crystal, space group, theory, result
InSb₂O₄Br, "P4/mmm, #123", DFT-r2SCAN, E_form -1.43 eV atom⁻¹
Ca3Br5Cl, Cmmm, r2SCAN+rVV10, average electron effective mass 0.85 m_e
Y3PtO, Cmcm, DFT-r2SCAN, ρλ product along the least favorable axis 60.1 ×10⁻¹⁶ Ω m²
Y2TiPt9, P4/mmm, DFT-r2SCAN, ρλ product along the least favorable axis 20.7 ×10⁻¹⁶ Ω m²
Bi₃Te₂Se, "P3̄m1, #164", r2SCAN+rVV10, imaginary part of the interband dielectric function at 0.5 eV 18; imaginary part of the interband dielectric function at 0.75 eV 16; imaginary part of the interband dielectric function at 1 eV 16; imaginary part of the interband dielectric function at 1.25 eV 18; imaginary part of the interband dielectric function at 1.5 eV 23; imaginary part of the interband dielectric function at 2 eV 46
Na₂ZrI₆, "R3̄, #148", r2SCAN+rVV10, Zr quadrupolar coupling magnitude 3.28 MHz; highest NQR transition frequency for Zr 0.984 MHz; Vzz(I) 20.3 ×10²¹ V/m²; EFG asymmetry parameter η at the I site 0.03; I quadrupolar coupling magnitude 338 MHz; highest NQR transition frequency for I 101 MHz
SrLaSi₄, "I4̄m2, #119", DFT-r2SCAN, incompressibility 70 GPa
Cu₂SiSe₃, "Imm2, #44", DFT-r2SCAN, nearest-neighbour Si–Se distance 2.26 Å; nearest-neighbour Cu–Se distance 2.38 Å
LaGa2Al, Cmcm, DFT-r2SCAN, hyperbolic spectral bandwidth Δ(ħω) 0.00 eV; average interband dielectric loss factor ε″ over the 800–2500 nm band 39
NiPd3P2, Ibam, DFT-HSE06, calculated bandgap 0.00 eV
BaSrCa₂In₄, "R3̄m, #166", DFT-r2SCAN, real part ε1 of the complex permittivity for 633 nm light -9.3; imaginary relative permittivity (2nk) at 633 nm 12
LiSr₂ReN₄, "P2₁/m, #11", DFT-r2SCAN, K/G 1.84; compressional wave velocity 4.91 km/s; transverse elastic wave velocity vt 2.76 km/s; average acoustic velocity 3.07 km/s; Debye characteristic temperature 371 K; minimum lattice thermal conductivity 0.96 W m⁻¹ K⁻¹